Calculated properties

a mean-field microkinetic model on optB88-vdW//rev-vdW-DF2 (worse than guessing on published processes) run on AB-type thermal ALD of Rh on the Rh(100) substrate with Rh(acac)(cod) (A) and NH3 (B), doses: 10 Pa for 2 s then 100 Pa for 10 s, with 5 s purges, acac: acetylacetonate, cod: 1,5-cyclooctadiene (remark: this model missed its lab check; the model has no sink for the precursor's carbon, so any that stays limits growth; saturation is unsure, as dense layers rebuild the surface; no growth of Rh, with solid C favoured; that may be false, as this functional puts deposition too far uphill; the cycles swing, perhaps falsely, and their mean is taken) finished: net Rh growth per cycle (400 °C) = 0.017 atoms/nm²